Calculations on B<sub>4</sub>Ti<sub>3</sub> (Immm) ((010) top surface, current along [100], single crystal with fully diffuse surfaces) with r2SCAN + a Boltzmann size-effect model (remark: not checked against measurements; its bulk resistivity comes from a calculation that missed its lab check) yield a square-wire resistivity at 295 K (5 nm wide) of 19.5 μΩ cm, a square-wire resistivity at 295 K (10 nm wide) of 14.0 μΩ cm and a square-wire resistivity at 295 K (20 nm wide) of 11.0 μΩ cm.
Calculations on Ag<sub>2</sub>GeLi (Fm-3m) ((111) top surface, current along [10-1], single crystal with fully diffuse surfaces) with r2SCAN + a Boltzmann size-effect model (remark: not checked against measurements; its bulk resistivity comes from a calculation that missed its lab check; the phonons aren't converged) yield a square-wire resistivity at 295 K (5 nm wide) of 37.0 μΩ cm, a square-wire resistivity at 295 K (10 nm wide) of 24.8 μΩ cm and a square-wire resistivity at 295 K (20 nm wide) of 18.8 μΩ cm.
With r2SCAN + a Boltzmann size-effect model, we obtain for FeB-type titanium monosilicide (Pnma) (averaged over orientations, single crystal with fully diffuse surfaces) (remark: not checked against measurements; its bulk resistivity comes from a calculation that missed its lab check) a square-wire resistivity at 295 K (5 nm wide) of 81.0 μΩ cm, a square-wire resistivity at 295 K (10 nm wide) of 50.7 μΩ cm, a square-wire resistivity at 295 K (20 nm wide) of 35.2 μΩ cm and a square-wire resistivity at 295 K (50 nm wide) of 25.9 μΩ cm.
Calculations on CsCl-type RuSc ((001) top surface, current along [100], single crystal with fully diffuse surfaces) with r2SCAN + a Boltzmann size-effect model (remark: not checked against measurements; its bulk resistivity comes from a calculation that missed its lab check) yield a square-wire resistivity at 295 K (5 nm wide) of 14.5 μΩ cm, a square-wire resistivity at 295 K (10 nm wide) of 10.6 μΩ cm and a square-wire resistivity at 295 K (20 nm wide) of 8.58 μΩ cm.
Calculations on In<sub>3</sub>Pd<sub>2</sub> (P-3m1) ((11-20) top surface, current in that plane and perpendicular to [0001], single crystal with fully diffuse surfaces) with r2SCAN + a Boltzmann size-effect model (remark: not checked against measurements; its bulk resistivity comes from a calculation that missed its lab check) yield a square-wire resistivity at 295 K (5 nm wide) of 28.5 μΩ cm, a square-wire resistivity at 295 K (10 nm wide) of 18.2 μΩ cm and a square-wire resistivity at 295 K (20 nm wide) of 12.8 μΩ cm.
Calculations on CPbTi<sub>2</sub> (P6<sub>3</sub>/mmc) (averaged over orientations, single crystal with fully diffuse surfaces) with RPBE + a Boltzmann size-effect model (remark: not checked against measurements; its bulk resistivity comes from a calculation that missed its lab check) yield a square-wire resistivity at 295 K (5 nm wide) of 77.7 μΩ cm, a square-wire resistivity at 295 K (10 nm wide) of 54.7 μΩ cm, a square-wire resistivity at 295 K (20 nm wide) of 43.4 μΩ cm and a square-wire resistivity at 295 K (50 nm wide) of 37.0 μΩ cm.
With RPBE + a Boltzmann size-effect model, we obtain for Heusler AlHfNi<sub>2</sub> (averaged over orientations, single crystal with fully diffuse surfaces) (remark: not checked against measurements; its bulk resistivity comes from a calculation that missed its lab check) a square-wire resistivity at 295 K (5 nm wide) of 56.7 μΩ cm, a square-wire resistivity at 295 K (10 nm wide) of 46.0 μΩ cm, a square-wire resistivity at 295 K (20 nm wide) of 40.9 μΩ cm and a square-wire resistivity at 295 K (50 nm wide) of 38.0 μΩ cm.
With r2SCAN + a Boltzmann size-effect model, we obtain for CrB-type YSi (Cmcm) ((110) top surface, current in that plane and perpendicular to [001], single crystal with fully diffuse surfaces) (remark: not checked against measurements; its bulk resistivity comes from a calculation that missed its lab check) a square-wire resistivity at 295 K (5 nm wide) of 136 μΩ cm, a square-wire resistivity at 295 K (10 nm wide) of 87.8 μΩ cm and a square-wire resistivity at 295 K (20 nm wide) of 64.0 μΩ cm.